crystal; space group; case; method; result
MnSn4Te5; I4; at 300 K; r2SCAN+rVV10; "lattice heat conductivity 1.2 W/mK; κ_lat without phonon-isotope scattering 1.2 W/mK; lattice thermal conductivity at a grain size of 100 nm 1.0 W/mK; phononic thermal diffusivity 0.86 mm²/s; constant-volume heat capacity 1.34 MJ/(m³ K); heat-capacity-weighted anharmonic phonon linewidth as a percentage of frequency 7.7"
BaSn2S5; Pccn; electrons; HSE06 + SOC; "largest ratio of power factor to scattering time at room temperature with a thermopower of at least 100 μV/K in magnitude 2.6 ×10¹⁰ W/(m K² s); largest ratio of power factor to scattering time at 600 K with a thermopower of at least 100 μV/K in magnitude 7.2 ×10¹⁰ W/(m K² s)"